{"compound": "sodium hexanitrorhodate(III)", "space_group": "R-3m", "method": "DFT-r2SCAN", "averaged Na self-IFC [N/m]": 47, "averaged Rh self-IFC [N/m]": 496, "averaged N self-IFC [N/m]": 775, "averaged O self-IFC [N/m]": 395}
{"compound": "MgGa2O4", "space_group": "P4122", "method": "DFT-r2SCAN", "average longitudinal optical (LO) phonon energy [meV]": 83}
{"compound": "BaO4SiSr", "space_group": "P2_12_12_1", "system": "absolute temperature 600 K", "method": "DFT-r2SCAN", "phonon thermal conductivity in the a direction inside one 100 nm grain [W m⁻¹ K⁻¹]": 0.96, "intragranular κ_lat along the b axis (grain size 100 nm) [W m⁻¹ K⁻¹]": 1.1, "intragrain lattice thermal conductivity along c for a grain size of 100 nm [W m⁻¹ K⁻¹]": 0.90}
{"compound": "calcium copper oxide CaCu2O4", "space_group": "I4_1/a", "method": "DFT-r2SCAN", "vibrational Helmholtz free energy at 50 K [meV/atom]": 70, "vibrational Helmholtz free energy at 100 K [meV/atom]": 69, "vibrational Helmholtz free energy at 200 K [meV/atom]": 61, "vibrational Helmholtz free energy at 298 K [meV/atom]": 47, "vibrational Helmholtz free energy at 600 K [meV/atom]": -33, "vibrational Helmholtz free energy at 1000 K [meV/atom]": -194}
{"compound": "V3Rh", "space_group": "Pm-3n", "method": "DFT-r2SCAN", "remark": "without LO-TO splitting", "highest phonon wavenumber at q = 0 (without LO–TO splitting) [cm⁻¹]": 337}
{"compound": "MnO8Sb2Sn", "space_group": "Cmmm", "system": "absolute temperature 600 K", "method": "r2SCAN+U", "phonon frequency at which cumulative κ_lat reaches 50% of the total [cm⁻¹]": 87, "phonon frequency at which cumulative κ_lat reaches 90% of the total [cm⁻¹]": 220}
{"compound": "cesium calcium magnesium fluoride Cs4CaMg3F12", "space_group": "R-3m", "system": "conduction-band electrons", "method": "HSE06 + spin-orbit coupling", "highest power factor normalised by the relaxation time at 300 K [×10¹⁰ W/(m K² s)]": 2.8, "highest power factor normalised by the relaxation time at 600 K [×10¹⁰ W/(m K² s)]": 7.7, "highest power factor normalised by the relaxation time at 900 K [×10¹⁰ W/(m K² s)]": 14}
{"compound": "O1-NiO2", "space_group": "P-3m1", "system": "holes", "method": "r2SCAN+U + spin-orbit coupling", "remark": "The undoped crystal's own electrons and holes change the coefficient by 10 μV/K or more up to 10¹⁸ per cm³ at 900 K, and the second set's often at heavier doping and lower temperature too. Those values hang on the gap, and on giving electrons and holes the same relaxation time. HSE06 gives these bands a gap of 2.48 eV", "Seebeck coefficient S at T = 600 K and doping concentration 1e+18 cm⁻³ [uV/K]": 848, "Seebeck coefficient S at T = 600 K and doping concentration 1e+19 cm⁻³ [uV/K]": 650, "Seebeck coefficient S at T = 600 K and doping concentration 1e+20 cm⁻³ [uV/K]": 452, "Seebeck coefficient S at T = 600 K and doping concentration 1e+21 cm⁻³ [uV/K]": 255}
{"compound": "AgInS4Te", "space_group": "Imma", "method": "HSE06 + spin-orbit coupling", "Seebeck coefficient S of the undoped material at 600 K [uV/K]": -643, "Seebeck coefficient S of the undoped material at 900 K [uV/K]": -434}
{"compound": "platinum zinc phosphide Pt5ZnP", "space_group": "P4/mmm", "method": "PBEsol + spin-orbit coupling", "relative increase in electrical resistivity with temperature at 300 K [% per K]": 0.35, "volume resistivity at 77 K [μΩ·cm]": 5.2, "8 nm wire resistivity at 300 K along the best of three axes [μΩ·cm]": 42, "current-weighted electron mean free path at 300 K [nm]": 7.1, "Drude scattering time τ at 300 K [fs]": 13, "electronic thermal conductivity κ_e at 300 K estimated using the Wiedemann-Franz law [W m⁻¹ K⁻¹]": 27}
{"compound": "Si2SeS3", "space_group": "Cm", "method": "DFT-r2SCAN", "explicit (electron-phonon) part of the temperature derivative of the energy gap at 300 K [meV/K]": -0.48, "constant-volume zero-point band-gap renormalisation [meV]": -160, "explicit electron-phonon contribution to the E_g shift at 300 K (zero-point plus thermal) [meV]": -251}
{"compound": "Rb3As", "space_group": "P63/mmc", "system": "electrons", "method": "r2SCAN + spin-orbit coupling", "remark": "The undoped crystal's own electrons and holes change the coefficient by 10 μV/K or more up to 10¹⁸ per cm³ at 300 K, up to 10¹⁹ at 600 K and up to 10¹⁹ at 900 K, and the second set's often at heavier doping and lower temperature too. Those values hang on the gap, and on giving electrons and holes the same relaxation time. r2SCAN usually makes a gap too narrow. HSE06 gives these bands a gap of 0.39 eV", "highest power factor normalised by the relaxation time at 300 K [×10¹⁰ W/(m K² s)]": 1.5, "highest power factor normalised by the relaxation time at 600 K [×10¹⁰ W/(m K² s)]": 4.0, "highest power factor normalised by the relaxation time at 900 K [×10¹⁰ W/(m K² s)]": 7.6}
{"compound": "intermetallic TiZnGaAl", "space_group": "Pmmm", "method": "DFT-r2SCAN", "ρ_a(300 K) [μΩ·cm]": 6.7, "ρ_b(300 K) [μΩ·cm]": 7.6, "ρ_c(300 K) [μΩ·cm]": 7.2}
{"compound": "calcium bismuth oxide Ca4Bi6O13", "space_group": "Amm2", "method": "DFT-r2SCAN", "remark": "signs depend on the cell's orientation", "second-order non-linear optical coefficient d32 [pm/V]": 4.17, "second-order non-linear optical coefficient d33 [pm/V]": 1.71, "second-order non-linear optical coefficient d31 [pm/V]": -0.86}
{"compound": "In3GaN4", "space_group": "Cm", "method": "DFT-r2SCAN", "binding energy E_b of the Frohlich hole polaron [meV]": 52, "large-polaron binding energy for electrons [meV]": 11}
{"compound": "intermetallic La4Pb3", "space_group": "I-43d", "method": "DFT-r2SCAN", "averaged La self-IFC [N/m]": 68, "averaged Pb self-IFC [N/m]": 72}
{"compound": "chromium niobium sulfide CrNbS5", "space_group": "P2_1/m", "system": "absolute temperature 600 K", "method": "r2SCAN+rVV10", "median heat-carrier MFP [nm]": 17, "median velocity of the phonons responsible for heat conduction [km s⁻¹]": 2.5, "median phonon lifetime (heat-carrying modes) [ps]": 6.6}
{"compound": "H14SiC4N2F6", "space_group": "P-1", "method": "r2SCAN+rVV10 and r2SCAN", "frequency of the most intense IR-active phonon [cm⁻¹]": 3329, "intensity of the strongest IR band [km/mol]": 1600, "sum of IR intensities [km/mol]": 7382, "maximum polar-mode LO frequency ω_LO [cm⁻¹]": 3449}
{"compound": "gallium antimonate", "space_group": "I4_1md", "system": "absolute temperature 300 K", "method": "DFT-r2SCAN", "lattice component of thermal conductivity (κ_l) [W m⁻¹ K⁻¹]": 25, "lattice contribution to thermal conductivity in the isotopically pure limit [W m⁻¹ K⁻¹]": 26, "lattice thermal conductivity including grain-boundary scattering (100 nm grains) [W m⁻¹ K⁻¹]": 14, "thermal diffusivity due to phonons [mm²/s]": 9.1, "volumetric heat capacity at constant volume [MJ/(m³ K)]": 2.78, "heat-capacity-weighted relative anharmonic linewidth (% of phonon frequency)": 1.0}
{"compound": "AsErOZn", "space_group": "P4/nmm", "method": "DFT-r2SCAN", "vibrational Helmholtz free energy at 50 K [meV/atom]": 39, "vibrational Helmholtz free energy at 100 K [meV/atom]": 35, "vibrational Helmholtz free energy at 200 K [meV/atom]": 17, "vibrational Helmholtz free energy at 298 K [meV/atom]": -11, "vibrational Helmholtz free energy at 600 K [meV/atom]": -138, "vibrational Helmholtz free energy at 1000 K [meV/atom]": -364}
{"compound": "costibite (cobalt antimony sulfide)", "method": "r2SCAN + spin-orbit coupling", "remark": "The undoped crystal's own electrons and holes change the coefficient by 10 μV/K or more up to 10²⁰ per cm³ at 300 K, up to 10²⁰ at 600 K and up to 10²⁰ at 900 K, and the second set's often at heavier doping and lower temperature too. Those values, of which some even have their sign reversed, hang on the overlap, and on giving electrons and holes the same relaxation time. r2SCAN can close a real gap. HSE06 gives these bands a gap of 0.58 eV", "Seebeck coefficient S of the undoped material at 300 K [uV/K]": 21, "Seebeck coefficient S of the undoped material at 600 K [uV/K]": 8, "Seebeck coefficient S of the undoped material at 900 K [uV/K]": -8}
{"compound": "Y-114", "space_group": "Cmc2_1", "method": "r2SCAN+U", "E_f [eV/atom]": -2.04}
{"compound": "copper nickel fluoride Cu2NiF9", "space_group": "C2", "method": "r2SCAN+U", "remark": "without LO-TO splitting", "highest phonon wavenumber at q = 0 (without LO–TO splitting) [cm⁻¹]": 634}
{"compound": "monoclinic yttrium borate", "method": "DFT-r2SCAN", "clamped-ion dielectric permittivity ε(∞)": 3.35, "vibrational part of the static dielectric constant": 8.13, "real part of the refractive index": 1.83, "linear birefringence": 0.016, "sub-gap reflectivity R": 0.086, "electronic polarizability [Å³ per formula unit]": 5.71}
{"compound": "Ba3O6Sb2", "space_group": "P-1", "method": "DFT-r2SCAN", "remark": "without LO-TO splitting", "highest phonon wavenumber at q = 0 (without LO–TO splitting) [cm⁻¹]": 697}
{"compound": "cubic CsSrCl3", "space_group": "Pm-3m", "system": "electrons", "method": "r2SCAN + spin-orbit coupling", "Seebeck coefficient S at T = 600 K and doping concentration 1e+18 cm⁻³ [uV/K]": -472, "Seebeck coefficient S at T = 600 K and doping concentration 1e+19 cm⁻³ [uV/K]": -278, "Seebeck coefficient S at T = 600 K and doping concentration 1e+20 cm⁻³ [uV/K]": -110}
{"compound": "neodymium erbium sulfide NdEr3S6", "space_group": "P2_1/m", "method": "DFT-HSE06", "clamped-ion dielectric permittivity ε(∞)": 6.05, "real part of the refractive index": 2.46, "linear birefringence": 0.038, "sub-gap reflectivity R": 0.178, "electronic polarizability [Å³ per formula unit]": 34.7}
{"compound": "W3MoSe4S4", "space_group": "P3m1", "method": "HSE06 + spin-orbit coupling", "conductivity-to-relaxation-time ratio (undoped, a direction, 600 K) [×10¹⁸ per Ω m s]": 0.00079, "conductivity-to-relaxation-time ratio (undoped, a direction, 900 K) [×10¹⁸ per Ω m s]": 0.027}
{"compound": "samarium vanadate", "space_group": "I4_1/a", "system": "conduction-band electrons", "method": "r2SCAN + spin-orbit coupling", "Seebeck coefficient S at T = 300 K and doping concentration 1e+18 cm⁻³ [uV/K]": -743, "Seebeck coefficient S at T = 300 K and doping concentration 1e+19 cm⁻³ [uV/K]": -545, "Seebeck coefficient S at T = 300 K and doping concentration 1e+20 cm⁻³ [uV/K]": -349, "Seebeck coefficient S at T = 300 K and doping concentration 1e+21 cm⁻³ [uV/K]": -172}
{"compound": "nickel monophosphide", "space_group": "Pbca", "system": "p-type transport", "method": "r2SCAN + spin-orbit coupling", "remark": "The undoped crystal's own electrons and holes change the coefficient by 10 μV/K or more up to 10²¹ per cm³ at 300 K, up to 10²¹ at 600 K and up to 10²¹ at 900 K, and the second set's often at heavier doping and lower temperature too. Those values, of which some even have their sign reversed, hang on the overlap, and on giving electrons and holes the same relaxation time. r2SCAN can close a real gap. HSE06 gives these bands no gap", "Seebeck coefficient S at T = 600 K and doping concentration 1e+18 cm⁻³ [uV/K]": -9, "Seebeck coefficient S at T = 600 K and doping concentration 1e+19 cm⁻³ [uV/K]": -9, "Seebeck coefficient S at T = 600 K and doping concentration 1e+20 cm⁻³ [uV/K]": -8, "Seebeck coefficient S at T = 600 K and doping concentration 1e+21 cm⁻³ [uV/K]": -3}
{"compound": "Mo3Zn2N", "space_group": "P4132", "method": "DFT-r2SCAN", "vibrational Helmholtz free energy at 50 K [meV/atom]": 43, "vibrational Helmholtz free energy at 100 K [meV/atom]": 41, "vibrational Helmholtz free energy at 200 K [meV/atom]": 26, "vibrational Helmholtz free energy at 298 K [meV/atom]": 2, "vibrational Helmholtz free energy at 600 K [meV/atom]": -113, "vibrational Helmholtz free energy at 1000 K [meV/atom]": -323}
{"compound": "Ba2Mg2Sb3", "space_group": "C2/m", "method": "r2SCAN and r2SCAN+rVV10", "clamped-ion dielectric permittivity ε(∞)": 9.92, "vibrational part of the static dielectric constant": 6.24, "real part of the refractive index": 3.15, "linear birefringence": 0.168, "sub-gap reflectivity R": 0.268, "electronic polarizability [Å³ per formula unit]": 42.5}